First-principles data

* (101) surface of α-cristobalite SiO2 bearing 2.4 trimethylsiloxy and 2.4 OH groups per square nanometer, C atom (in a molecule with no bond to the surface; bonded to H and 2 C) of intact adsorbed acetylacetone (enol), coverage 0.61 per nm²: PBEsol ΔSCF on r²SCAN+rVV10 geometries (remark: its lab check passed, but had no case like this; one of several forms of this termination; at best metastable, as a reacted form is lower) C 1s XPS binding energy referred to the vacuum level of the surface before adsorption and calibrated to a single measured peak 289.86 eV